Calculated properties

At the r2SCAN+U ΔSCF level, Ca2Lu2O5 [R-3m] shows a Eu²⁺ Stokes shift of 0.54 eV.